With ωB97X-D3(BJ), we obtain for gaseous ScEtCl2⁻ (doublet, rearranged, anion of: dichloro(ethyl)scandium) a Hirshfeld charge of the scandium atom of 0.23 e, a q_Hirshfeld per Cl atom of -0.41 e, a spin population (Hirshfeld) of the scandium atom of 0.93 and a per-atom Cl Hirshfeld spin population of 0.02.

Calculations on the gas-phase reaction RuCpEt(CO)2 + H2O → RuCp(OH)(CO)2 + C2H6 with transition-state theory on ωB97M-V//PBE0-D3(BJ) (remark: not checked against measurements; the barrier from the reactants' complex may be much higher) yield a log10 of the rate per molecule in s⁻¹ at a co-reactant partial pressure of 100 Pa and 200 °C of -22.0, a log10 of the rate per molecule in s⁻¹ at a co-reactant partial pressure of 100 Pa and 300 °C of -17.7 and a log10 of the rate per molecule in s⁻¹ at a co-reactant partial pressure of 100 Pa and 400 °C of -14.7.

With B2GP-PLYP-D3(BJ)//ωB97X-D3(BJ), we obtain for the gas-phase dissociative ionization e⁻ + nOctSH → CH3CH2CH2CH2CH2CH2CH2CH2S⁺ (rearranged) + H + 2 e⁻ (parent molecule: 1-octanethiol) (remark: not checked against measurements) a thermochemical onset at 0 K of 10.07 eV.

Calculations on a Si atom (in C6H15O3Si; bonded to 3 O, and to Si of the surface) of the adsorbed product of the step Si-H* + Si(OEt)4 → Si-Si(OEt)3* + EtOH on Si(100)-(2×1) with the dangling bond of every dimer atom saturated by one H (coverage 0.85 per nm²) with r2SCAN on r2SCAN+rVV10 geometries (remark: the product may have lower forms) yield a ground-state Bader charge of Si of 2.48 e, a Bader charge of Si with the core hole (hole charge included) of 2.12 e and a number of electrons gained by the adsorbate on core-hole formation from Bader analysis, which overestimates the charge transfer of 0.86.

Calculations on a near-interface N dangling bond back-bonded to three Ga for SiO2 on polar GaN faces (0.8 Å into the GaN from interface 2, the N face, (000-1), of GaN against SiO2, total charge 0, reaction: N• + H2 → N-H + H) with LC-ωPBE (remark: one path at one site in one model; not checked against measurements) yield an EFS − EIS of -0.57 eV.

With RPBE//r2SCAN+rVV10, we obtain for the etch step (*O)2SiF2 + HCl(g) → (*O)SiClF2 + *OH (HCl breaking the Si-O back bond) on amorphous SiO2 surface with an OH density of 4.1 nm⁻² (at a site where one Si atom starts bonded to F at 1.58, F at 1.58, O at 1.59, O at 1.61 Å, 1.45 nm² cell) (remark: r2SCAN+rVV10 missed its lab check on barriers; one patch of a glass that a learned potential made; one site of one small amorphous model; the reference surface relaxed to a lower form; the surface is metastable, as it has a lower form) a forward activation barrier starting from the adsorbed reactant of 1.57 eV, a transition-state energy relative to the separated reactants of 1.52 eV and an Eb,rev of 0.93 eV.

Calculations on ZrO2:La,V (6.25 and 6.25 cat%, respectively) in the monoclinic P21/c phase (stress-free, one quasi-random Zr28La2V2O64 cell) with DFT-PBEsol (remark: not checked against measurements) yield a smallest pseudocubic lattice constant of 5.146 Å, a bpc (apc ≤ bpc ≤ cpc) of 5.199 Å and a longest pseudocubic lattice parameter of 5.375 Å.

Calculations on LiCu2Si in Fm-3m (r2SCAN structure) with DFT-PBEsol yield a Sharvin conductance per unit area through the (001) plane of 0.822 ×10¹⁵ S/m², a Sharvin conductance per unit area through the (110) plane of 0.819 ×10¹⁵ S/m² and a Sharvin conductance per unit area through the (111) plane of 0.840 ×10¹⁵ S/m².